Q: What does HSE06 give for BaPa2S6 in P-31m?
A: The calculated least direct gap is 2.90 eV, the calculated band gap with spin-orbit coupling is 2.76 eV and the calculated least direct gap with spin-orbit coupling is 2.82 eV.

Task: estimate the GW (G0W0@r2SCAN) result for NaCl3 in Pnma.
Answer: calculated least direct gap 5.30 eV, quasiparticle weight at valence top 0.76 and quasiparticle weight at conduction bottom 0.77

Task: estimate the r2SCAN result for AuInS4Zn2 in I-42m.
Answer: calculated least direct gap 0.96 eV and calculated band gap with spin-orbit coupling 0.86 eV

Q: What does HSE06 give for BiMg3Sb in P-1?
A: The calculated least direct gap is 1.31 eV, the calculated band gap with spin-orbit coupling is 0.91 eV and the calculated least direct gap with spin-orbit coupling is 0.91 eV.

Q: What does r2SCAN+U give for Ba2Cu6O13Sr2Y2 in Fmm2?
A: The calculated least direct gap is 1.01 eV.

Task: estimate the HSE06 result for C9H4S4 in C2/c.
Answer: calculated least direct gap 2.71 eV and calculated band gap with spin-orbit coupling 2.71 eV

Task: estimate the HSE06 result for K3O4Sb in P2/c.
Answer: calculated least direct gap 3.86 eV, calculated band gap with spin-orbit coupling 3.73 eV and calculated least direct gap with spin-orbit coupling 3.86 eV

Q: What does HSE06 give for GeORb2SSe in C2/m?
A: The calculated least direct gap is 3.77 eV and the calculated band gap with spin-orbit coupling is 3.53 eV.

Task: estimate the GW (G0W0@r2SCAN) result for defect chalcopyrite HgIn2Te4 in I-4.
Answer: calculated least direct gap 1.45 eV, quasiparticle weight at valence top 0.76, quasiparticle weight at conduction bottom 0.78, calculated band gap with spin-orbit coupling 1.18 eV and calculated least direct gap with spin-orbit coupling 1.18 eV
Experiment gives HgIn2Te4 (I-4) a band gap of 0.86 eV (defect chalcopyrite, 298 K, structure assignment uncertain).

Q: What does HSE06 give for alpha-calcium pyrophosphate?
A: The calculated least direct gap is 7.45 eV and the calculated band gap with spin-orbit coupling is 7.45 eV.
In experiments on Ca2P2O7 (phase not stated), the optical gap is 8.3 eV.

Q: What does HSE06 give for AuF6Fe in R-3?
A: The calculated least direct gap is 3.65 eV and the calculated band gap with spin-orbit coupling is 2.60 eV.

Q: What does r2SCAN+U give for F3Fe5O7 in Pmn21?
A: The calculated least direct gap is 0.44 eV.

Task: estimate the HSE06 result for MoP2O7 in Pa-3.
Answer: calculated least direct gap 1.73 eV

Task: estimate the HSE06 result for ZnGa2O4 in Imma.
Answer: calculated least direct gap 3.37 eV and calculated band gap with spin-orbit coupling 3.37 eV

Q: What does HSE06 give for As2BaS4 in P21/c?
A: The calculated least direct gap is 2.26 eV and the calculated band gap with spin-orbit coupling is 2.17 eV.

Q: What does r2SCAN+rVV10 give for Tl2Cu2AuBr6 in P-1?
A: The calculated least direct gap is 0.28 eV and the calculated band gap with spin-orbit coupling is 0.19 eV.